Computed values

When tetragonal Y5ScIn4 (No. 123) is calculated with r2SCAN, the first-neighbor distance r(Y–In) is 3.23 Å and the first-neighbor distance r(Y–Sc) is 3.35 Å.
When triclinic C14H23NO2 (No. 2) is calculated with r²SCAN+rVV10, the first-neighbor distance r(H–N) is 1.04 Å, the first-neighbor distance r(C–H) is 1.08 Å, the first-neighbor distance r(C–O) is 1.26 Å and the closest C–C contact distance is 1.39 Å.
When rhombohedral NaTl2MoCl6 (No. 166) is calculated with r²SCAN+U+rVV10, the first-neighbor distance r(Mo–Cl) is 2.45 Å, the first-neighbor distance r(Na–Cl) is 2.65 Å and the first-neighbor distance r(Tl–Cl) is 3.27 Å.
When hexagonal LaPd6Al4 (No. 187) is calculated with r2SCAN, the first-neighbor distance r(Pd–Al) is 2.52 Å and the first-neighbor distance r(La–Pd) is 3.21 Å.
We ran r2SCAN on orthorhombic Y3RhIr2In2Ge (No. 38) and found that its first-neighbor distance r(Rh–Ge) is 2.53 Å, its first-neighbor distance r(Ir–Ge) is 2.74 Å, its first-neighbor distance r(Rh–In) is 2.79 Å, its first-neighbor distance r(Y–Rh) is 2.88 Å and its first-neighbor distance r(Y–Ir) is 2.89 Å.
We ran r²SCAN+rVV10 on trigonal Cs3KZn2Cl8 (No. 164) and found that its first-neighbor distance r(Zn–Cl) is 2.20 Å, its first-neighbor distance r(K–Cl) is 2.93 Å and its first-neighbor distance r(Cs–Cl) is 3.29 Å.
When monoclinic Ba6Bi2SbN (No. 14) is calculated with r²SCAN+rVV10, the first-neighbor distance r(Ba–N) is 2.79 Å, the first-neighbor distance r(Ba–Sb) is 3.34 Å and the first-neighbor distance r(Ba–Bi) is 3.50 Å.
We ran r2SCAN on SrPd6Pt6 (Immm) and found that its closest Pt–Pt contact distance is 2.64 Å, its first-neighbor distance r(Pd–Pt) is 2.65 Å, its closest Pd–Pd contact distance is 2.71 Å and its first-neighbor distance r(Sr–Pd) is 3.17 Å.
We ran r2SCAN on orthorhombic U3Co2Ge7 (No. 65) and found that its first-neighbor distance r(Co–Ge) is 2.31 Å and its first-neighbor distance r(U–Ge) is 2.93 Å.
When orthorhombic Ca7In3O2 (No. 65) is calculated with r2SCAN, the first-neighbor distance r(Ca–O) is 2.33 Å, the closest In–In contact distance is 3.16 Å and the first-neighbor distance r(Ca–In) is 3.32 Å.
When monoclinic Ba2CaSn2 (No. 12) is calculated with r2SCAN, the closest Sn–Sn contact distance is 2.99 Å, the first-neighbor distance r(Ca–Sn) is 3.22 Å and the first-neighbor distance r(Ba–Sn) is 3.59 Å.
We ran r²SCAN+rVV10 on rhombohedral PtRhTe6 (No. 148) and found that its first-neighbor distance r(Rh–Te) is 2.65 Å and its first-neighbor distance r(Pt–Te) is 2.69 Å.